DFT results

Cs2KSnOF5 [I4mm]; r2SCAN meta-GGA; elastic constant C33: 60.88 GPa; elastic constant C44: 15.82 GPa; Poisson's ratio (Hill average): 0.278; longitudinal speed of sound in a polycrystal: 3.650 km/s; transverse speed of sound in a polycrystal: 2.026 km/s; elastic Debye temperature: 249.0 K
TaCu3Al2 [P6_3/mmc]; DFT (PBEsol); elastic constant C33: 287.2 GPa; elastic constant C44: 47.25 GPa; Poisson's ratio (Hill average): 0.319; longitudinal speed of sound in a polycrystal: 5.298 km/s; transverse speed of sound in a polycrystal: 2.731 km/s; elastic Debye temperature: 382.4 K
AgVF6 [R-3]; DFT (PBEsol); elastic constant C33: 28.10 GPa; elastic constant C44: 14.43 GPa; Poisson's ratio (Hill average): 0.240; longitudinal speed of sound in a polycrystal: 2.414 km/s; transverse speed of sound in a polycrystal: 1.411 km/s; elastic Debye temperature: 192.4 K
Ni3P-type Ta3Ge, in the unit cell of Ta3Si; DFT (PBEsol); elastic constant C33: 391.6 GPa; elastic constant C44: 76.20 GPa; Poisson's ratio (Hill average): 0.339; longitudinal speed of sound in a polycrystal: 4.759 km/s; transverse speed of sound in a polycrystal: 2.350 km/s; elastic Debye temperature: 308.1 K